Simulation summary

We ran PET-OMAD-S (machine-learned potential) on Co6Ge6Zr (P6/mmm) ((11-20)-plane biaxial strain: +1.6%) and found that its energy relative to the unstrained cell is 7.511 meV/atom and its mean in-plane stress, positive in tension is 5.782 GPa.
When NbRu4MoC6 (P-6m2) (+1.5% uniaxial strain along [0001]) is calculated with DFT-PBEsol, the density of states within about 0.4 eV of the Fermi level is 0.520 states/eV per atom, the energy relative to the unstrained cell is 4.677 meV/atom and the uniaxial stress, positive in tension is 9.832 GPa.
When GaGe2ScTe5 (P3m1) is calculated with DFT-PBEsol, the calculated band gap is 0.00 eV.
When HfZrSiGe (Pm) (-1% biaxial strain in the (001) plane) is calculated with DFT (LDA), the calculated band gap is 0.00 eV.
When NiPtRu2 (P3m1) is calculated with DFT (LDA), the mean Fermi velocity is 3.163 10⁵ m/s.
We ran DFT-r2SCAN on Cd3Pb3S5Se (P3m1) and found that its formation energy is -0.61 eV/atom.
We ran GFN1-xTB (tight binding) on 3C-CSi (+3% equibiaxial strain in (110), other strain components zero) and found that its energy relative to the unstrained cell is 30.45 meV/atom and its mean in-plane stress, positive in tension is 13.54 GPa.
When GeSc2Se2Te2 (Imm2) is calculated with PET-OMat-S (machine-learned potential), the lowest optical phonon at the zone centre (negative if imaginary) is -82.94 cm⁻¹.